DFT results

LiCdAuSn in F-43m was studied in r²SCAN+D3(BJ), where its average volume per atom equals 18.7 A^3/atom.
Within PBE, Ga₂InN₃ in P6₃mc, hexagonal is found to have a reciprocal of the direction-averaged inverse hole effective mass of 0.230 mₑ.
Within GFN1-xTB (tight binding), SnSi₅C₆ in P3m1, trigonal is found to have a compression modulus of 201 GPa.
PbSiC₂ in P3m1, trigonal (P3m1 ordering, 38% unlike pairs) was studied in r²SCAN+D3(BJ) (remark: doubtful: it includes the strain energy of another functional's geometry), where its enthalpy of formation equals 0.76 eV per atom.
Within r²SCAN, a two-dimensional structure of ReVS₄ (in the MoReS₄ lattice) is found to have an ionization energy of 5.71 eV.
Within PBEsol, NiInCo in P3m1, trigonal (in the CoAgNi lattice) is found to have a near-Fermi-level density of states (DOS, window half-width ≈ 0.4 eV) of 1.149 states/eV per atom and a largest local spin magnetic moment μ_spin of 1.476 Bohr magnetons.
Within PBE, SnSi₄Ge₅ in Cm, monoclinic (uniaxially strained by +1.5% along [001]) is found to have a strain energy Es of 2.219 meV/atom and a uniaxial stress (tension positive) of 2.081 GPa.
Within PBEsol, a two-dimensional structure of RhTaS₄ is found to have a calculated direct gap Eg,dir of 0.354 eV.